First-principles data

We ran r2SCAN+rVV10 with independent particles and HSE06's gap, at 589 nm on orthorhombic CsPbBr3 (after r2SCAN+rVV10 structural relaxation) and found that its real part of the refractive index is 2.18 and its n_max − n_min is 0.0653.

We ran PBE+D3 on thortveitite-type Mn2P2O7 (C2/m) (remark: D3 may have made this false; of the electrons alone, at long wavelengths) and found that its real part of the refractive index is 1.86 and its n_max − n_min is 0.0590. In the lab, Mn2P2O7 (C2/m) shows a refractive index of 1.695 (at 589 nm).

We ran HSE06+D3 on beryl (Be3Al2Si6O18) (remark: of the electrons alone, at long wavelengths) and found that its real part of the refractive index is 1.55 and its n_max − n_min is 0.00328. As measured, it has a refractive index of 1.582 (beryl, single crystal, at 589 nm, mean of the principal indices) and a size of the birefringence of 0.006 (beryl, single crystal, at 589 nm).

When SmPO4 (P21/c) is calculated with PBE0 (remark: of the electrons alone, at long wavelengths), the real part of the refractive index is 1.78 and the n_max − n_min is 0.0640.